{"compound": "unpassivated Si(111)-2×2 surface with silicon adatoms", "system": "reaction SiH3CH3(g) → SiH2CH3* + H* (dissociative adsorption; SiH2CH3 goes to the Si rest atom and H to the Si adatom) at an adatom and the nearest rest atom (bare Si and bare Si), slab model with a 1.54 nm² lateral cell", "method": "HSE06-D3(BJ)//r²SCAN+rVV10", "remark": "r2SCAN+rVV10 missed its lab check on barriers", "ΔE‡ (from the adsorbed state) [eV]": 0.77, "transition-state energy relative to the separated reactants [eV]": 0.32, "reverse barrier [eV]": 2.54, "overall kinetic barrier (largest cumulative energy climb between any state and a later one) [eV]": 0.77}
{"compound": "a-SiO2 with an OH site density of 4.1 sites/nm²", "system": "reaction PhSH → SPh* + H* (by S-H scission, opening one of the surface's Si-O bonds; PhSH = benzenethiol), 1.45 nm² of surface per supercell", "method": "HSE06-D3(BJ)//r²SCAN+rVV10", "remark": "r2SCAN+rVV10 missed its lab check on barriers; one patch of a glass that a learned potential made; the slab has a lower form", "barrier height measured from the adsorbed state [eV]": 1.57, "transition-state energy relative to the separated reactants [eV]": 0.46}
{"compound": "clean m-HfO2(001)", "system": "etch step NF3(g) → F (on 2 Hf) + NF2 (on 1 Hf) (NF3 breaking its N-F bond), periodic surface cell, 1.06 nm² in area", "method": "rev-vdW-DF2//r²SCAN+rVV10", "remark": "not checked against measurements; the surface is metastable, as it has a lower form", "barrier height measured from the adsorbed state [eV]": 0.04, "transition-state energy relative to the separated reactants [eV]": -0.29, "overall barrier height, max(Ej − Ei) for state j after state i [eV]": 0.04}
{"compound": "(2×1) Ge(100) with one hydrogen atom chemisorbed on each atom of the surface dimers", "system": "etch step (*Ge)2(*GeH)GeF + HF(g) + NH3(g) → (*Ge)2GeF2 + *GeH2 + NH3(g) (HF breaking the Ge-Ge dimer bond, with NH3 as the proton's relay), simulation box with 1.28 nm² in-plane area", "method": "HSE06-D3(BJ)//r²SCAN+rVV10", "remark": "r2SCAN+rVV10 missed its lab check on barriers", "barrier height ΔE‡ above the adsorbed pre-reaction complex [eV]": 0.77, "transition-state energy relative to the separated reactants [eV]": -0.23, "backward activation energy Ea,b (adsorbed products as reference) [eV]": 0.53, "maximum energy increase from any state to any later state along the reaction path, counting desorption [eV]": 0.78}